Calculated properties

formula  system  functional  remark  BE(C 1s) relative to E_vac of the surface prior to adsorption (single-line experimental calibration) [eV]
pristine α-Al2O3(1-102)  C atom (in C3H9Si; bonded to 3 H and Si; one of 3 alike) of reacted SiMe3Cl (split into C3H9Si (on O) and Cl (on Al)), 0.82 nm⁻² coverage  PBEsol ΔSCF on r2SCAN+rVV10 geometries  its lab check passed, but had no case like this; other products may be lower  289.57
hydroxylated anatase TiO2 (001) facet with 4.7 singly coordinated OH groups per nm²  C atom (bonded to 2 H, N and C; one of 3 alike) of intact adsorbed NEt3, 0.78 nm⁻² coverage  PBEsol ΔSCF on r2SCAN+rVV10 geometries  the real surface's full reconstruction is left out; at best metastable, as a reacted form is lower  290.77
amorphous SiO2 after drying, with 1.4 free OH/nm² and exposed, strained Si centers  C atom (bonded to H, 2 C and Zr; one of 5 alike) of intact adsorbed ZrCp(NMe2)3, 0.69 nm⁻² coverage  PBEsol ΔSCF on r2SCAN+rVV10 geometries  its lab check passed, but had no case like this; one small patch, and a learned potential made the glass; the surface is metastable, as it has a lower form; partly dissociated, with a bond stretched by over 18%; at best metastable, as a reacted form is lower  291.19